Simulation summary

A defect pair of yttrium substituting for hafnium and fluorine substituting for oxygen in baddeleyite-type hafnium oxide (charge +1, spin 1/2, on the O site with 3 Hf at a mean 2.08 Å, about C1 symmetry, nucleus: Hf with 7 O at 2.04 to 2.25 Å, 3.49 Å from the atom with the most spin) was studied in r2SCAN on HSE06 geometries (remark: the isotropic part lacks core polarization), where its isotropic component of the ¹⁷⁷Hf hyperfine tensor equals -5.54 MHz and its ¹⁷⁷Hf anisotropic hyperfine parameter b (A∥ = a + 2b) equals -0.06 MHz.